Computed values

ZnTe (P6<sub>4</sub>22) by r2SCAN + spin-orbit coupling (remark: The undoped crystal's own electrons and holes change the coefficient by 10 μV/K or more up to 10¹⁸ per cm³ at 900 K, and the second set's often at heavier doping and lower temperature too. Those values hang on the gap, and on giving electrons and holes the same relaxation time. r2SCAN usually makes a gap too narrow. HSE06 gives these bands a gap of 1.28 eV) → σ<sub>aa</sub>/τ at zero doping and T = 600 K 0.00035 ×10¹⁸ per Ω m s, σ<sub>aa</sub>/τ at zero doping and T = 900 K 0.014 ×10¹⁸ per Ω m s, undoped electrical conductivity over relaxation time along the c axis at 600 K 0.0014 ×10¹⁸ per Ω m s, undoped electrical conductivity over relaxation time along the c axis at 900 K 0.051 ×10¹⁸ per Ω m s
LaAgZnAs<sub>2</sub> (P3m1) by r2SCAN + spin-orbit coupling (remark: The undoped crystal's own electrons and holes change the coefficient by 10 μV/K or more up to 10¹⁸ per cm³ at 600 K and up to 10¹⁹ at 900 K, and the second set's often at heavier doping and lower temperature too. Those values hang on the gap, and on giving electrons and holes the same relaxation time. r2SCAN usually makes a gap too narrow. HSE06 gives these bands a gap of 0.71 eV) → σ<sub>aa</sub>/τ at zero doping and T = 300 K 4.9e-05 ×10¹⁸ per Ω m s, σ<sub>aa</sub>/τ at zero doping and T = 600 K 0.026 ×10¹⁸ per Ω m s, σ<sub>aa</sub>/τ at zero doping and T = 900 K 0.34 ×10¹⁸ per Ω m s, undoped electrical conductivity over relaxation time along the c axis at 300 K 3.8e-05 ×10¹⁸ per Ω m s, undoped electrical conductivity over relaxation time along the c axis at 600 K 0.020 ×10¹⁸ per Ω m s, undoped electrical conductivity over relaxation time along the c axis at 900 K 0.23 ×10¹⁸ per Ω m s
Cs<sub>2</sub>In<sub>2</sub>(Te<sub>4</sub>O<sub>10</sub>)(TeO<sub>3</sub>)<sub>2</sub> (P-1) by r2SCAN (remark: without LO-TO splitting) → highest optical phonon frequency at Γ 795 cm^-1
SrLa<sub>4</sub>ON<sub>4</sub> (I4/m) by r2SCAN (remark: has imaginary modes) → high-frequency dielectric constant 8.00, optical refractive index 2.83, Δn 0.139, reflectance in the transparent region below the gap 0.228, α<sub>e</sub> 30.8 Å³ per formula unit, highest LO frequency of the IR-active modes 477 cm^-1
MgCdGe<sub>2</sub>P<sub>4</sub> (I-4) by r2SCAN → S<sub>11</sub> + S<sub>12</sub> at 0 K 10.8 1/TPa, S<sub>13</sub> at 0 K -6.65 1/TPa, S<sub>33</sub> at 0 K 19.0 1/TPa
WTeSe (P-6m2), at 300 K by r2SCAN+rVV10 → ω at 50% κ<sub>ph</sub> accumulation 62 cm^-1, ω at 90% κ<sub>ph</sub> accumulation 100 cm^-1
HgZnSe<sub>2</sub> (P-4m2), electrons by HSE06 + spin-orbit coupling → Seebeck coefficient at 300 K and a carrier concentration of 1e+18 cm⁻³ -176 μV K⁻¹, Seebeck coefficient at 300 K and a carrier concentration of 1e+19 cm⁻³ -55 μV K⁻¹
NaLaMgTeO<sub>6</sub> (P2<sub>1</sub>/m), electrons by HSE06 + spin-orbit coupling → largest ratio of power factor to scattering time at 300 K 2.9 ×10¹⁰ W/(m K² s), largest ratio of power factor to scattering time at 600 K 7.9 ×10¹⁰ W/(m K² s), largest ratio of power factor to scattering time at 900 K 14 ×10¹⁰ W/(m K² s)